[HSE] RbKCd2Cl4Br2 (I4/mmm) (remark: doubtful: the cell and its end members may not have kept one structure): energy of mixing from KCdCl2Br and RbCdCl2Br in the P4/mmm structure = 0.147 meV/atom